Calculated properties

According to ωB97M-V/SMD//B3LYP-D4, TS-1 of the aqueous Ta–N bond cleavage of TaO(OH)2–NHTaO(OH)2 (cluster representing an oxidised TaN_x surface) by HCl (3 further explicit waters, etchant at 1 mol/L, its parts already together, a path on which the metal first binds the new group; at this point: Ta-Cl forms) has a Wiberg bond index of the Ta–N bond to the leaving group of 0.60, a q_IAO(central Ta) of 1.89 e, a q_IAO(leaving N) of -0.95 e and a WBI(Ta–Cl, forming) of 0.13.